* BaMg2Si2 [I4/mmm], r2SCAN structure: r2SCAN with spin–orbit coupling G/A (ballistic) across (001) 0.100 ×10¹⁵ S/m², G/A (ballistic) across (100) 0.119 ×10¹⁵ S/m², G/A (ballistic) across (110) 0.120 ×10¹⁵ S/m², G/A (ballistic) across (101) 0.120 ×10¹⁵ S/m², G/A (ballistic) across (111) 0.120 ×10¹⁵ S/m²
* Sc–N bond cleavage in Sc(OH)2(H2O)-NHSc(OH)2(H2O) (a cluster model of ScN) by HCl in aqueous solution, 3 further explicit waters, etchant at 1 mol/L, its parts already together, a path on which the metal first binds the new group: PBE0-D3(BJ)/SMD//B3LYP-D4 (remark: this method missed its lab check; the change with temperature is unreliable; the metal has fewer neighbors than in many solids, so may react far more easily than its film; the metal may hold too few waters; ωB97M-V's barriers on metals are below measured ones; forms with a further bridge, which can be much lower, were left out) per-bond log10 TST rate (rate in s⁻¹) for 1 M preassociated etchant at T = 80 °C 4.5